{"formula": "amorphous form of InGaZnO4", "case": "O atom (bonded to 1 In and 3 Zn; 2.80 Å from the defect) at an O vacancy holding one H (charge -1; as H on metal; the missing O was bonded to 3 In and 1 Zn; nearest metals In at 1.7 Å, Zn at 1.7 Å, In at 2.1 Å, In at 2.5 Å and Ga at 3.6 Å)", "xc": "r²SCAN", "remark": "not checked against measurements; a learned potential made the glass; it may ionize in a larger cell; metals trap two of the electrons, and in HSE06 such forms are almost never as stable as charge +1; without the cell's charged background, about 0.2 eV higher per unit of positive charge; with the core hole its sign may differ", "initial-state O 1s binding-energy shift (relative to its element's mean in the defect-free film) [eV]": -0.34, "initial-state O 1s binding-energy shift (relative to the same atom without the defect) [eV]": -0.23}
{"formula": "monoclinic HfO2(010) between W(110) electrodes", "case": "O atom (bonded to 3 Hf at 2.07 to 2.16 Å; 4.0 Å from the defect's centre; 4.4 Å into the monoclinic HfO2(010) from the electrode's outer plane) at C on O's site (1.4 Å outside the electrode's outer plane) in a stack", "xc": "r²SCAN", "remark": "one small model of the interface; atoms move off their sites", "Bader charge of O (ground state) [e]": -1.35, "gain of electrons on the atom with a core hole (in the bands within about 1 eV of the Fermi level)": 0.00}
{"formula": "gaseous Hf(NMe2)(OEt)", "case": "name: (dimethylamido)(ethoxo)hafnium", "xc": "binary-encounter-Bethe (BEB) theory on G0W0 levels//ωB97X-D3(BJ)", "remark": "not checked against measurements", "total electron-impact ionization cross section at 8 eV [Å²]": 1.17, "total electron-impact ionization cross section at 10 eV [Å²]": 2.46, "total electron-impact ionization cross section at 12 eV [Å²]": 3.83, "total electron-impact ionization cross section at 15 eV [Å²]": 6.19, "total electron-impact ionization cross section at 20 eV [Å²]": 10.8, "total electron-impact ionization cross section at 30 eV [Å²]": 17.1}
{"formula": "pre-reaction complex for the gas-phase abstraction reaction Hf(CH3O)4 + Cl → Hf(CH3O)3(HCHO) + HCl", "case": "spin multiplicity 2", "xc": "PBE0-D3(BJ)//ωB97X-D3(BJ)", "remark": "not checked against measurements", "enthalpy at 298 K relative to the separated reactants [kJ/mol]": -92.8}
{"formula": "gaseous GeFBr", "case": "name: bromofluorogermylene", "xc": "binary-encounter-Bethe (BEB) theory on Hartree-Fock orbitals with an ωB97M-V threshold", "remark": "this method missed its lab check", "peak total electron-impact ionization cross section [Å²]": 7.85}
{"formula": "near-interface Zn_Si in a-SiO2/a-InGaZnO4 (model 2)", "case": "distance to interface 2 = 1.6 Å, in a-SiO2, O coordination number 4", "xc": "HSE", "remark": "one site in one model; a metastable level; includes a wider rearrangement of the stack; involves a charge at which the stack's own anions bond to each other; not converged with the cell's size; this method missed its lab check; includes rebonding", "vertical level above valence band of amorphous InGaZnO4 (charge +1 to 0) [eV]": 3.35, "relaxation energy after the vertical transition (charge +1 to 0) [eV]": 1.92, "mass-weighted displacement ΔQ between the charge states (+1/0) [amu^½ Å]": 10.0}
{"formula": "gallium antimonide", "sg": "F-43m", "case": "Fe substituting for Ga at the Sb core of a 90° Shockley partial, Burgers vector 1/6⟨112⟩, line along ⟨110⟩, glide plane (111), core structure: glide set, with the double-period reconstruction, one defect per 17.3 Å of line", "xc": "r²SCAN", "remark": "this method missed its lab check in Si; includes the potential of a charged line, which depends on the cell", "binding energy to the dislocation (positive if they attract, Fermi level 0.07 eV above the valence band) [eV]": 0.54, "binding energy to the dislocation (positive if they attract, Fermi level 0.35 eV above the valence band) [eV]": 0.60}
{"formula": "InAs (F-43m) with Hf replacing 3.12% of the In atoms (5.6×10²⁰ cm⁻³)", "case": "periodic dopant array, charge state q = 0, cell fixed to the undoped r2SCAN+rVV10 lattice, no SOC", "xc": "LAK on r2SCAN geometries", "remark": "not checked against measurements; dopant states pin the Fermi level, so the carrier count is an estimate", "dopant scattering potential for electrons (rms matrix element times cell volume, between states 0.90 Å⁻¹ apart and 1.27 eV from the band edge) [eV Å³]": 130}
{"formula": "amorphous In-Ga-Zn oxide (In:Ga:Zn = 2:1:1)", "case": "O atom (bonded to 2 In and 1 Ga; 3.99 Å from the defect) at an O vacancy holding one H (charge -1; as H on metal; the missing O was bonded to 1 In, 1 Ga and 1 Zn; nearest metals Ga at 1.5 Å, In at 1.8 Å, Zn at 2.1 Å, In at 3.6 Å and In at 3.6 Å)", "xc": "r²SCAN", "remark": "such values missed their lab check; a learned potential made the glass; it may ionize in a larger cell; metals trap two of the electrons, and in HSE06 such forms are almost never as stable as charge +1", "quadrupole coupling C_Q of ¹⁷O [MHz]": 5.17, "field-gradient asymmetry η": 0.52}
{"formula": "gas-phase dissociative electron attachment e⁻ + Te(OH)(OtBu) → Te(OtBu) + OH⁻", "xc": "CCSD(T)//ωB97X-D3(BJ)", "remark": "not checked against measurements", "thermochemical threshold energy at 0 K [eV]": 1.13}
{"formula": "tetragonal (P42/nmc) phase of HfO2 with cation-site Al on 3.12% of cation sites and anion-site H on 1.56% of anion sites", "case": "zero pressure, one Hf31AlO63H SQS", "xc": "r2SCAN+rVV10", "remark": "the tetragonal cell is distorted, and is tetragonal only on average", "mean Bader charge of Al [e]": 2.59, "mean Bader charge of Hf [e]": 2.73, "mean Bader charge of O [e]": -1.37, "mean Bader charge of H [e]": -0.63}
{"formula": "electron-impact ionization of the gaseous tetrahydrofuran adduct of MoO2Cl2 with loss of neutral THF, giving MoO2Cl2⁺ and 2 electrons", "case": "thf: tetrahydrofuran", "xc": "PBE0-D3(BJ)//ωB97X-D3(BJ)", "remark": "not checked against measurements", "thermochemical threshold energy at 0 K [eV]": 11.99}